{"compound": "Sb2O3", "space_group": "No. 186", "method": "PBEsol", "computed bandgap energy [eV]": 0.88, "experiment": "Sb2O3 (senarmontite, Fd-3m): band gap 4.2 eV"}
{"compound": "Mg4Sc5Ni", "space_group": "P4/mmm", "system": "+2% uniaxial strain along [001], other dimensions held", "method": "HSE06", "computed bandgap energy [eV]": 0.00}
{"compound": "In4GaB2P7", "space_group": "Imm2", "system": "+3% biaxial strain in the (010) plane, other dimensions held", "method": "HSE12", "computed bandgap energy [eV]": 1.39}
{"compound": "KFeAlH6", "space_group": "No. 149", "system": "in the unit cell of KOsAlH6", "method": "HSEsol", "computed bandgap energy [eV]": 3.30}
{"compound": "Sr3PbTi2O9", "space_group": "No. 164", "system": "in the unit cell of Sr3PbSn2O9", "method": "LDA (VWN)", "computed bandgap energy [eV]": 1.66}
{"compound": "B5N3As2", "space_group": "No. 8", "method": "PBEsol", "computed bandgap energy [eV]": 0.00}
{"compound": "Cd4Hg2SeTe5", "space_group": "Cm", "method": "HSE06", "computed bandgap energy [eV]": 0.84}
{"compound": "SrCaAu2Ga2", "space_group": "No. 164", "system": "-3% [0001] uniaxial strain, lateral dimensions fixed", "method": "LDA", "computed bandgap energy [eV]": 0.00}
{"compound": "Rb2K2AgAuAs2", "space_group": "No. 6", "system": "in the unit cell of Rb2K2AgAuP2", "method": "revM11", "computed bandgap energy [eV]": 5.70}
{"compound": "Ti4IrRh3As4", "space_group": "P-43m", "system": "on the lattice of Hf4IrRh3As4", "method": "r2SCANh", "computed bandgap energy [eV]": 1.61}
{"compound": "Pd7GeSi6", "space_group": "No. 123", "system": "in the unit cell of Co7GeSi6", "method": "r2SCAN", "computed bandgap energy [eV]": 0.00}
{"compound": "Fe2Pt2CuNi2", "space_group": "C2/m", "method": "r2SCAN", "computed bandgap energy [eV]": 0.00}
{"compound": "NaBa2Sr2B3N6", "space_group": "Fmmm", "method": "HSE06", "computed bandgap energy [eV]": 3.22}
{"compound": "C4H10N2S4", "space_group": "No. 14", "system": "pressure: 2 GPa", "method": "PBE0", "computed bandgap energy [eV]": 1.87}
{"compound": "Nb3MoRu2", "space_group": "No. 123", "system": "under uniaxial strain of +1.5% in the [001] direction", "method": "rVV10", "computed bandgap energy [eV]": 0.00}
{"compound": "C6H12N2O8", "space_group": "No. 2", "method": "r2SCAN+D3(BJ)-ATM", "computed bandgap energy [eV]": 4.05}